Calculated properties

formula  space group  case  method  remark  result  lab value
rutile SnO₂  -  temperature: 300  r²SCAN  -  LTC in the direction of easiest heat flow at 300 K from the phonon Boltzmann equation at the r2SCAN level 59.92 W/m-K; isotopically pure average lattice thermal conductivity at 300 K (r2SCAN, BTE) 48.77 W/m-K; four-phonon contribution to the total scattering rate of heat-carrying phonons at 300 K (BTE, r2SCAN) 4.0 %; Λ50 at 300 K (phonon BTE, r2SCAN) 80.3 nm; κL along a at 300 K (BTE, r2SCAN) 39.25 W/m-K; κph(300 K) parallel to b from the Peierls–Boltzmann equation at the r²SCAN level 39.25 W/m-K  thermal conductivity = 55 W/(m K) (rutile, in the basal plane)
BP(112̄0) surface  R3m, No. 160  -  r2SCAN+rVV10  -  specific surface energy 2.1 J/m²  -
SnZnAg₂Te₂S₂  Fmm2, No. 42  -  HSEsol  -  formation energy per atom -0.3 eV atom⁻¹  -
SnSr₁₀RbSb₉  Iba2, No. 45  -  r2SCANh  -  V/N 35 Å³ per atom  -
YErSe₂  P4/mmm, No. 123  -  r²SCAN  4f moments left out  magnetic moment per atom 0.0 μB per atom  -
ZrOsSb  F-43m  gap: HSE06, wavelength: 365, period: 100, width: 30, height: 150  an index that was given by hand  with an index that was given by hand  transmittance of the wire-grid polariser at a wavelength of 365 nm 58 %; 365 nm refractive index (RI) of the film 4.04; film extinction coefficient at 365 nm 2.47  -
IrZr₅Sb₃  P6₃/mcm, No. 193  -  r²SCAN  -  B0 123 GPa  -
MgPb₄Se₅  C2/m, No. 12  temperature: 600, bands: hse06, carriers: holes, doping: 19  phonons at Γ and the response to a field (r2SCAN+rVV10)  -  εs (AMSET input) 83.1; effective PO phonon energy ħω_PO 20 meV  -